{"formula": "W(110), with half a layer of O in threefold hollows (2×1) versus amorphous SiO2 with 4.1 OH per nm²", "case": "initial uptake of (cyclopentadienyl)tris(dimethylamido)hafnium with no inhibitor, precursor at 10 Pa", "xc": "transition-state theory on r2SCAN+rVV10 (no better than guessing on published processes)", "remark": "this method missed its lab check on sticking probabilities; first steps on ideal surfaces, not a film's selectivity; one patch of a glass that a learned potential made; the slab has a lower form; this approach missed its lab check on selectivity; uptake on O-covered W may be too high", "log10 of the uptake rate on O-covered W over that on SiO2 (150 °C)": 0.0}